First-principles data

crystal & space group & case & theory & remark & result \\
\hline
α-cristobalite SiO2(101) with 4.9 single silanols per nm² & - & C atom (in C4H12NSi; bonded to 3 H and N; one of 2 alike) of the adsorbed product of the step O-H* + SiMe2(NMe2)2 → O-SiMe2(NMe2)* + HNMe2, coverage 0.61 per nm² & r2SCAN ΔSCF on r2SCAN+rVV10 geometries & not checked against measurements; the product may have lower forms & C 1s photoemission peak shift on the binding-energy scale, taking C coordinated to 3 H and one N in vapor-phase SiMe2(NMe2)2 as zero 0.22 eV \\
the product complex of the gas-phase ligand exchange Rh(CH2CHCH2)3 + GeH4 → RhH(CH2CHCH2)2 + GeH3CH2CHCH2 & - & singlet & PW6B95-D3(BJ)//ωB97X-D3(BJ) & not checked against measurements & enthalpy relative to the separated reactants at 298 K -1.3 kJ/mol \\
V$_{2}$AlC & #194 & iridium-on-carbon substitution (Ir$_{\mathrm{C}}$) & RPBE on r2SCAN geometries & not checked against measurements & defect formation energy of dissolved Ir, carbon chemical potential from diamond, Ir from its bulk 5.04 eV \\
transfer of the cyclo[C(CH$_{2}$CH$_{2}$)CHCHCHCH] ligand from Ir(cyclo[C(CH$_{2}$CH$_{2}$)CHCHCHCH])(chd)* to the Ir(100) surface, leaving Ir(chd)* & - & chd: 1,3-cyclohexadiene & harmonic transition-state theory on optB88-vdW//rev-vdW-DF2 & the same calculation in rev-vdW-DF2 missed its lab check on barriers; an adsorbate's ring lies on the surface, and has nearly left its metal & log10 of the forward rate constant in s⁻¹ at 200 °C 4.5; log10 of the forward rate constant in s⁻¹ at 300 °C 6.0; log10 of the forward rate constant in s⁻¹ at 400 °C 7.1 \\